First-principles data

Q: What does PBEsol give for Nb3Rh [Pm-3n] (-0.75% biaxial strain in the (001) plane) (remark: without LO-TO splitting)?
A: The maximum zone-center phonon frequency (no LO-TO splitting) is 286 1/cm.

Q: What does HSE06 give for rhombohedral Ni₂PtAg₃Bi₆ [R3̄] (under biaxial strain of +1% in the (0001) plane, other dimensions fixed)?
A: The density of states within about 0.4 eV of the Fermi energy is 0.314 states/eV per atom, the strain energy per atom is 2.537 meV/atom and the mean in-plane normal stress in the tension-positive convention is 1.638 GPa.

Q: What does r2SCAN give for tetragonal Rh₃CuNi₄ [P4/mmm]?
A: The density of states within about 0.2 eV of the Fermi energy is 0.960 states/eV per atom, the spin polarization near E_F is -52.76 % and the max. atomic spin moment m_s is 0.976 Bohr magnetons.

Task: estimate the r2SCAN result for rhombohedral ScAlO₃ (scandium orthoaluminate) [R3̄].
Answer: theoretical density 3.970 g/cm^3, mean nearest-neighbour distance 1.918 angstrom, a 5.031 angstrom, c 13.73 angstrom and average Sc-site bond length (6 nearest neighbors) 2.123 angstrom
In experiments on ScAlO3 (perovskite, Pnma), the density is 4.28 g/cm³.

Task: estimate the HSE06 result for orthorhombic PbGeSi₂O₈ [Immm].
Answer: average volume per atom 10 A^3/atom

Q: What does HSE06 give for tetragonal BaIrGe [P4/nmm]?
A: The bulk modulus B is 30 GPa.

Task: estimate the LDA result for tetragonal Ta₂Pb [I4/mmm].
Answer: frequency of the lowest Γ-point optical mode (negative values denote imaginary frequencies) 120.1 1/cm

Task: estimate the GFN1-xTB (tight binding) result for ramsdellite TiO2 [Pnma] (-1.2% biaxial strain in the (100) plane).
Answer: calculated E_g (direct) 2.022 eV
When unstrained TiO2 (anatase, I41/amd) is measured, the smallest direct gap is 3.5 eV.

Q: What does PET-MAD-S 1.6 (machine-learned potential) give for Sr2Pd [I4/mcm]?
A: The bulk modulus B is 29 GPa.

Q: What does HSE06 give for cubic CaYIr₄ [F4̄3m] (under biaxial strain of +3% in the (001) plane, other dimensions fixed) (remark: without LO-TO splitting)?
A: The maximum zone-center phonon frequency (no LO-TO splitting) is 216 1/cm.

Task: estimate the PET-MAD-S 1.6 (machine-learned potential) result for orthorhombic TiTaNbMo₃ [Cmm2].
Answer: frequency of the lowest Γ-point optical mode (negative values denote imaginary frequencies) 52.32 1/cm

Task: estimate the PET-OMAD-S (machine-learned potential) result for orthorhombic CaCdCu₄O₆ [Pmm2] ((100) biaxial strain, ε = -1.5%).
Answer: strain energy per atom 1.410 meV/atom and mean in-plane normal stress in the tension-positive convention -1.301 GPa